Calculated properties

K<sub>2</sub>BaCd<sub>2</sub>S<sub>4</sub> (C2/m) was studied in HSE (remark: doubtful), where its reciprocal of the direction-averaged inverse hole effective mass equals 1.133 m_0. Within r²SCAN, In2Ge2O7 (C2/m) (at 9 GPa) (remark: doubtful) is found to have a reciprocal of the direction-averaged inverse hole effective mass of 1.779 m_0.